DFT results

With binary-encounter-Bethe (BEB) theory on Hartree-Fock orbitals with an ωB97M-V threshold, we obtain for gaseous ReO2Cl2 (name: dichlorodioxorhenium) (remark: not checked against measurements; its ionization threshold is unsure; Hartree-Fock's electronic state may differ from DFT's) an electron-impact TICS at 70 eV of 11.5 Å², an electron-impact TICS at 100 eV of 11.5 Å², an electron-impact TICS at 200 eV of 9.59 Å², an electron-impact TICS at 500 eV of 5.84 Å² and an electron-impact TICS at 1000 eV of 3.59 Å².

With binary-encounter-Bethe (BEB) theory on Hartree-Fock orbitals with an ωB97M-V threshold, we obtain for gaseous PtH (name: platinum monohydride) (remark: not checked against measurements; its ionization threshold is unsure; Hartree-Fock's electronic state may differ from DFT's) an electron-impact TICS at 70 eV of 7.24 Å², an electron-impact TICS at 100 eV of 7.02 Å², an electron-impact TICS at 200 eV of 5.63 Å², an electron-impact TICS at 500 eV of 3.37 Å² and an electron-impact TICS at 1000 eV of 2.06 Å².